Ni₃In₄(1 1 0) slab (C2/m, monoclinic), 7.8 Å film; MACE-MPA-0 (machine-learned potential); specific surface energy: 0.94 J/m²
Cd₄OF₆ (P4₂/nmc, tetragonal), H_F (site 1 of 2), 1 in 24; DFT-LDA; computed max. energy gap near E_F: 1.792 eV; computed energy separation between the highest filled and lowest empty states: 1.792 eV
BaAuSn (P-6m2); SG4 (remark: doubtful: it includes the strain energy of another functional's geometry); formation energy per atom: -0.70 eV per atom
Ti₄BiN₂S(112̄0) slab (P6̄m2, hexagonal), 4.8 Å film; r²SCAN; computed bandgap energy: 0.00 eV
SrTeO₄ (P2/c, monoclinic); TPSS; harmonic average of the effective mass of holes over crystal directions: 2.595 m₀
Y₂Hf₂Ir₃(101̄1) slab (R3̄m, rhombohedral), 11.7 Å film; HSE; density of electronic states g(E) within roughly 0.2 eV on either side of the Fermi level: 0.433 states/eV per atom
BaSrMgIn(1 1 0) slab (F4̄3m, cubic), 8.8 Å film; GGA-PBEsol (remark: doubtful); density of electronic states g(E) within roughly 0.2 eV on either side of the Fermi level: 0.967 states/eV per atom
VSe₂H, neutral v_Se in a sheet, 48-atom cell, from the pure elements; r²SCAN; formation energy: 1.52 eV
Cd₂GeSe₄(1 0 1) slab (I4̄2m, tetragonal), 21.0 Å film; GGA-PBEsol; specific surface energy: 0.28 J/m²
ScTi₄In₅(1 1 0) slab (P4/mmm, tetragonal), 8.5 Å film; GGA-PBEsol (remark: doubtful); net spin moment: 0.14 μB/atom
SrPd₂InSn(1 0 0) slab (P4/nmm, tetragonal), 9.3 Å film; r²SCAN; specific surface energy: 0.86 J/m²
Pt₈Te (I4/mmm, tetragonal); GGA-PBEsol; atomic volume: 15.7 Å3/atom
PtV₂S₆, Ti_V in a sheet, 1 in 6; GGA-PBEsol; workfunction: 5.62 eV
KRb₅Br₆ (Cm, monoclinic); r²SCAN+D4; ε(0): 4.8
SrBiO₂Br(1 1 0) slab (P2₁/m, monoclinic), 10.8 Å film; mBEEF; IP: 6.33 eV
AlGa4Sb3Se3 (Pmm2); HSE; computed bandgap energy: 1.08 eV
RuIrNi₂Al₄(112̄0) slab (R3̄m, rhombohedral), 4.1 Å film; HSE; computed bandgap energy: 0.00 eV
Rb₂KAs (P6₃/mmc, hexagonal); r²SCAN; a-axis length: 5.885 angstrom; c lattice constant: 10.85 angstrom
ordered AgBr₀.₅Cl₁.₅ (Pm, monoclinic); r²SCAN+D4; atomic volume: 25.0 Å3/atom
MgZn₇S₇Te (P1, triclinic), Bi_Zn (site 3 of 7), 1 in 14; r²SCAN+SOC (remark: doubtful: it includes the strain energy of another functional's geometry); substitution energy E_sub: 3.31 eV
NaAgF₂(0 1 0) slab (R3̄m, rhombohedral), 9.8 Å film; HSE; computed minimum vertical band gap: 3.605 eV
KGeF₃(0 1 0) slab (P2₁/m, monoclinic), 11.2 Å film; HSE; computed minimum vertical band gap: 5.630 eV
Nb₂CN (Cmc2₁, orthorhombic), neutral V_N, 32-atom cell; r²SCAN+SOC; density of electronic states g(E) within roughly 0.4 eV on either side of the Fermi level: 0.491 states/eV per atom
CoAuAgSn₂(112̄0) slab (P3m1, trigonal), 6.5 Å film; r²SCAN (remark: doubtful: the cells may differ in a second way, such as a distortion that only some of them made, so their differences needn't come from the stated change); workfunction: 4.49 eV